Co3Ni3Pd2 [No. 47]
functional: HSE
net magnetization: 1.18 μB per atom

MnFeCo4Ga2 [No. 166], 50% unlike-species pairs, R-3m ordering
functional: r2SCAN+rVV10
net magnetization: 1.26 μB per atom

TaCo4Cu [No. 216], +3% (001) biaxial strain
functional: DFT-LDA
remark: doubtful
net magnetization: 0.48 μB per atom

Ag4Ni4Bi [I4/mmm], on the lattice of Ag4Cd4Bi
functional: HSE
net magnetization: 0.46 μB per atom

MnTiF6 [No. 225], -1% (111) biaxial strain
functional: DD-r2SCANH
net magnetization: 0.62 μB per atom

LiMnAu2 [Fm-3m]
functional: WC
net magnetization: 1.02 μB per atom

MgLa2CoCu [No. 123], same cell size and shape as MgLa2CoAg
functional: SCAN
net magnetization: 0.00 μB per atom

FeTlO3 [No. 148], [1-100]–[11-20] shear strain: +1.5%
functional: DFT-LDA
net magnetization: 0.00 μB per atom